First-principles data

## Al₂CrZr₃C₂ (P3m1), manganese-for-chromium substitution (Mn_Cr), 1 in every 4 substituted
r²SCAN results
substitution energy: -0.1 eV

## CdAg₂GeSe₂Te₂(110) slab (Fmm2), film 15.3 angstroms in thickness
LDA results
ionization potential: 5.3 eV